With HSE06 on r2SCAN geometries, we obtain for a Ga atom (bonded to 4 O; 3.93 Å from the defect) at interstitial H (charge -1; as H on metal; nearest metals Ga at 1.8 Å, In at 2.0 Å, In at 2.1 Å, Ga at 3.0 Å and Ga at 3.6 Å) in a-InGaO (In:Ga = 1:2) (remark: such values missed their lab check; a learned potential made the glass; usually not the lowest form at this charge) a NQCC C_Q for Ga-71 of 23.2 MHz.

Calculations on a Ga atom (bonded to 4 O; 3.81 Å from the defect) at an O vacancy holding one H (charge +1; as H on metal; the missing O was bonded to 3 Ga; nearest metals Ga at 1.6 Å, Ga at 1.9 Å, Ga at 2.3 Å, Ga at 3.2 Å and Ga at 3.6 Å) in amorphous Ga-Zn oxide (Ga:Zn = 5:1) with HSE06 on r2SCAN geometries (remark: such values missed their lab check; a learned potential made the glass; includes a lasting rearrangement of the glass) yield a NQCC C_Q for Ga-71 of -14.8 MHz.